## monoclinic GePN3 in No. 4
DFT-r2SCAN results
average on-site force constant of Ge: 484 N/m
average on-site force constant of P: 764 N/m
average on-site force constant of N: 437 N/m

## awaruite (FeNi3)
DFT-r2SCAN results
average linear thermal expansion coefficient at 100 K: 5.4 ppm/K
average linear thermal expansion coefficient at 200 K: 9.2 ppm/K
average linear thermal expansion coefficient at 300 K: 10.3 ppm/K
average linear thermal expansion coefficient at 400 K: 10.7 ppm/K
average linear thermal expansion coefficient at 500 K: 10.9 ppm/K
average linear thermal expansion coefficient at 700 K: 11.1 ppm/K

## monoclinic GeSiSe3 in No. 12, evaluated at temperature T = 300 K
r2SCAN+rVV10 results
phonon frequency below which 50% of the heat is carried: 54 1/cm
phonon frequency below which 90% of the heat is carried: 134 1/cm

## MgZnS2 in Pmc21, electrons
HSE06 + SOC results
thermoelectric power at 300 K and a carrier density of 1e+18 cm⁻³: -310 μV/K
thermoelectric power at 300 K and a carrier density of 1e+19 cm⁻³: -133 μV/K
thermoelectric power at 300 K and a carrier density of 1e+20 cm⁻³: -35 μV/K